At the DFT-LDA level, famatinite-type In3GaAs4 in I-42m shows a heat of formation of -0.23 eV/atom.